According to r2SCAN+rVV10, boron nitride (BN) (space group P6₃/mmc) (layered hexagonal structure, in shear on (10-10) along [-12-10], other stresses relaxed) has a lowest phonon frequency on a small supercell's q-grid at shear strain γ = 1.4% (zone-center acoustic modes omitted, negative for an unstable mode) of 1.55 THz. At the transition-state theory on r2SCAN+rVV10 level, the reaction Si-O + NH3 → Si-NH2 + H-O of one molecule with one Si-O bond in amorphous HfSiO4 (at one 1.59 Å bond picked as typical, with the attacked Si bonded to 4 O, and the leaving O to 1 Si and 1 Hf at an angle of 157° to the bond) (remark: not checked against measurements; a learned potential made the glass; other bonds change too; may be several orders of magnitude too high; the search is unsure in glasses with a metal; the attacked bond doesn't fully break; a higher saddle may lie on the way; no tunnelling or back reaction) shows a log10 of the reaction rate per bond in s⁻¹ at 25 °C, in equilibrium with the gas at 1 bar of -40.6. At the PBEsol on HSE06 geometries level, Mn_Ga in IGZO (InGaZnO₄) (space group P2/m) (Ga and Zn ordered in rows, charge -1, spin 5/2, about Cs symmetry, nucleus: Mn with 5 O at 2.06 to 2.27 Å, part of the defect and with the most spin) (remark: not checked against measurements; rough, as it's sensitive to the k-mesh; the sign means little, as η is near 1) shows a ⁵⁵Mn quadrupole coupling constant CQ of -7.96 MHz. According to LAK on r2SCAN geometries, an O atom (bonded to 2 In and 1 Zn at 1.88 to 2.09 Å) in a-InGaZnO (In:Ga:Zn = 2:1:3) (defect-free, quenched sample 4) (remark: such values missed their lab check; a learned potential made the glass) has a C_Q(¹⁷O) of 4.97 MHz. According to r2SCAN ΔSCF on r2SCAN+rVV10 geometries, a surface O atom (bonded to H and Si, and to Al of the adsorbate; donating an H bond to N; 0.1 Å below the adsorbate-free surface's top heavy atom) beside intact adsorbed AlMe3 on β-Si₃N₄(0001) surface with 6.0 OH and 6.0 NH groups per nm² (coverage 0.67 per nm²) (remark: its lab check passed, but had no case like this; the surface is metastable, as it has a lower form) has an O 1s binding energy (referenced to the vacuum level of the adsorbate-free surface, calibrated to one measured line) of 538.46 eV. According to r2SCAN+rVV10, the reaction O-BCl2* + H2O → O-BCl(OH)* + HCl (co-reactant's ligand exchange; following O-H* + BCl3 → O-BCl2* + HCl; the grafted B is bonded to one O of the surface) on (0001) surface of α-Al₂O₃, hydroxylated with 15.3 bridging OH per nm² (1.37 nm² cell) (remark: this method missed its lab check on barriers; a lower path may exist) has an energy barrier relative to the adsorbed reactants of 0.43 eV, an E(TS) − E(separated reactants) of -0.29 eV, a back-reaction barrier from the surface-bound products of 0.84 eV and an overall barrier Eb (biggest climb from any state to a downstream state, up to and including desorption) of 0.48 eV. At the rev-vdW-DF2 level, the surface dissociation step CH₃C(O)CC(CH₃)O* + * → CH₃CCC(CH₃)O* + O* on Co/Si-terminated CoSi₂(110) shows a stretched C-O bond length in the TS geometry (bond breaking) of 1.72 Å, a TS imaginary mode frequency with a frozen slab (absolute value) of 345 cm⁻¹, a net Bader charge of the adsorbate at the transition state of -2.14 e and a ZPE correction to the forward barrier of -0.05 eV. At the DFT-PBEsol level, the C_S-V_S complex in 2H-tungsten disulfide (space group P6₃/mmc) (2H polytype, at the measured lattice, charge 0, C3v symmetry, local vibrational mode: the 2nd highest of 2) shows a harmonic wavenumber ν̃ of 558 cm⁻¹. According to binary-encounter-Bethe (BEB) theory on Hartree-Fock orbitals with an ωB97M-V threshold, gaseous CoBr(CO)2 (name: bromodicarbonylcobalt) (remark: not checked against measurements) has an electron-impact TICS at 10 eV of 0.169 Å², an electron-impact TICS at 12 eV of 0.893 Å² and an electron-impact TICS at 15 eV of 2.26 Å². At the hybrid DFT (HSE06) level, Ag_Al in ordered AlSb₀.₇₅As₀.₂₅ (space group P4̄3m) (an ordered alloy, with the pure elements as reservoirs) (remark: not checked against measurements) shows a midgap formation energy of 1.90 eV, a defect charge state q (EF at midgap) of -1 e, a formation energy at the VBM for charge state 0 of 2.21 eV, a formation energy at the VBM for charge state -1 of 2.62 eV and a formation energy at the VBM for charge state -2 of 3.53 eV. At the DD-RSH-CAM level, Rh_Zn in ordered ZnSe₀.₂₅S₀.₇₅ (space group P4̄3m) (an ordered alloy) shows a minimum Rh–S interatomic distance in charge state +2 of 2.23 Å, a displacement of Rh from the lattice site in charge state +2 of 0.17 Å, a minimum Rh–S interatomic distance in charge state +1 of 2.32 Å, a displacement of Rh from the lattice site in charge state +1 of 0.09 Å, a minimum Rh–S interatomic distance in charge state 0 of 2.39 Å and a displacement of Rh from the lattice site in charge state 0 of 0.02 Å. According to DFT-PBEsol, a 4-atom Nb cluster on bare rutile TiO2(110) (lowest form found, unreacted with the surface) (remark: the same calculation in r2SCAN+rVV10 missed its lab check; rests on an intact structure that is metastable against reacting with the surface; the program warned about an electronic state; a cluster changed between flat and heaped in this method; depends on the slab's thickness) has a binding energy per atom relative to free atoms (positive = bound) of 6.46 eV. At the DFT (r2SCAN) level, a Ga atom (bonded to 4 O; 3.14 Å from the defect) at interstitial H (charge +1; as a hydroxyl; nearest metals Ga at 2.4 Å, Zn at 2.5 Å, Zn at 2.6 Å, Ga at 2.8 Å and Ga at 3.1 Å) in a-GaZnO (Ga:Zn = 2:1) (remark: not checked against measurements; a learned potential made the glass; without the cell's charged background, about 0.2 eV higher per unit of positive charge; with the core hole its sign may differ) shows a Ga 1s XPS binding energy shift (initial-state approximation) referenced to the mean of all Ga sites in the defect-free film of 0.47 eV and a change in the atom's initial-state Ga 1s binding energy on introducing the defect of 0.17 eV. According to HISS, interstitial H near the GeO₂/Ge(110) interface (5.6 Å into the amorphous GeO2 from interface 2, bonded to 1 O at charge +1, bonded to 1 O at charge -1) (remark: one site in one model; shallow levels aren't counted; its rebonding leaves an atom further out short of a bond; the H stays a proton, with its electrons on the stack's own atoms) has an equilibrium charge state at EF = E_VBM of Ge of 1 e and an equilibrium charge state at EF = EC in Ge of -1 e. At the r2SCAN with a full core hole level, an O atom (of a hydroxyl; neighbours Zn at 2.08 Å (which has 5 O), In at 2.16 Å (6 O); H at 0.976 Å; 0.98 Å from the defect) at interstitial H (charge +1; as a hydroxyl; nearest metals In at 2.4 Å, In at 2.4 Å, Ga at 2.4 Å, Zn at 2.6 Å and Zn at 3.2 Å) in a-InGaZnO (In:Ga:Zn = 3:1:2) (1 eV broadening, energy scale calibrated to ZnO's measured peak) (remark: not checked against measurements; a learned potential made the glass) shows a cross section at the 1st of 2 maxima in the O K-edge NEXAFS spectrum of 1.34 Mb and an O K-edge XAS peak cross-section (peak 2 of 2) of 0.82 Mb. According to r2SCAN+rVV10//rev-vdW-DF2, the reaction Al(C2H5)2(Cp)* → Al(C2H5)2* + (Cp)* on Al-terminated RuAl(100) (remark: the same calculation in rev-vdW-DF2 missed its lab check; an adsorbate's ring lies on the surface, and has nearly left its metal) has a barrier height from the adsorbed reactant to the transition state of 0.35 eV. According to HSE06 band edges on the r2SCAN+rVV10 line-up, an orthorhombic (Pca2_1) ZrO₂(001) ferroelectric capacitor with Mo(110) electrodes at zero bias (8 cation planes thick, bcc Mo strained to fit the film, abrupt single-domain model, polarization counted from cubic fluorite, with 1/2 F added for each outermost cation at its top interface, polarized away from the top interface) (remark: this method missed its lab check) has an electron injection barrier at the electrode from which the polarization points away of 1.87 eV, a φBn at the interface where P points from the film into the electrode of 1.82 eV, a hole Schottky barrier height with polarization pointing away from the interface of 3.69 eV and a depth of the valence-band maximum below the electrode Fermi level (P toward the interface) of 3.73 eV. According to DFT-PBEsol, La substituting for Hf at the (1̄11) twin boundary in monoclinic HfO₂ (charge -1, one solute atom per 1.32 nm²) (remark: not checked against measurements; no finite-size charge correction; the two grains differ in potential) has a solute segregation energy to the energetically preferred site from a substitutional site in bulk HfO₂ (negative if bound) of -1.11 eV. At the DFT (r2SCAN) level, Ce-doped In₂O₃ (Ia-3, 9.5×10²⁰ cm⁻³, 3.12% of In sites substituted) (periodic array of neutral dopants, site beside 6 O, at the undoped r2SCAN lattice, site symmetry 2) (remark: not checked against measurements; another form is close in energy, and other methods may prefer it) shows a mean Ce nearest-neighbour bond length of 2.288 Å, a length of the shortest bond to cerium of 2.219 Å, a longest bond length around Ce of 2.347 Å, a shift of Ce away from its nominal lattice site of 0.03 Å, a M_tot per dopant of 0.48 Bohr magnetons and a mean radius R1 of the replaced atom's first coordination shell in the dopant-free host of 2.189 Å. At the binary-encounter-Bethe (BEB) theory on G0W0 levels//ωB97X-D3(BJ) level, gaseous GaClBr (name: bromochlorogallium) (remark: not checked against measurements) shows a Maxwellian-averaged ionization rate coefficient at an electron temperature of 2 eV of 3.5e-16 m³/s, a Maxwellian-averaged ionization rate coefficient at an electron temperature of 3 eV of 2.8e-15 m³/s, a Maxwellian-averaged ionization rate coefficient at an electron temperature of 5 eV of 1.8e-14 m³/s and a Maxwellian-averaged ionization rate coefficient at an electron temperature of 10 eV of 8.5e-14 m³/s. At the rev-vdW-DF2 level, Si₂Cl₆ on Si-terminated IrSi(011) (cell axes b < a < c) pre-covered with 7.6 Cl/nm² (1.57 nm² cell) shows a Cl-Si bond length of the adsorbed species of 2.05 Å and a Si–Si bond distance in the adsorbate of 2.34 Å. At the LAK ΔSCF on r2SCAN geometries level, an O atom (bonded to 3 Hf at 2.06 to 2.36 Å and 1 Ti at 2.26 Å; 3.9 Å from the defect's centre; 3.1 Å into the monoclinic HfO2(001) from the electrode's outer plane) at Cl on C's site (0.8 Å into the electrode from the electrode's outer plane) in a stack of monoclinic HfO2(001) between Ti3AlC(001) electrodes (remark: atoms' shifts narrowly missed their lab check; one small model of the interface; includes a wider rearrangement of the stack; the stack's own moments are left out) shows an O 1s CLS vs. the same atom with the defect absent of 0.23 eV. At the RPBE//rev-vdW-DF2 level, Ta(CH₃OH)(CH₃O)₄N* decomposition to Ta(CH₃O)₄N* and CH₃OH* over the N-terminated (101̄1) facet of epsilon-TaN (remark: this method puts whole depositions too far uphill) shows a reaction energy for separately adsorbed reactants and products of -1.38 eV. At the r2SCAN-D4//ωB97X-D3(BJ) level, an intermediate of the gas-phase protolysis W(OH)3Br2 + H2O → W(OH)4Br + HBr (doublet, whose only reacting bonds are the old H-O and the new W-O) (remark: not checked against measurements; strong spin-orbit coupling is left out) shows a relative enthalpy ΔH at 298 K (isolated reactants taken as zero) of -32.2 kJ mol⁻¹.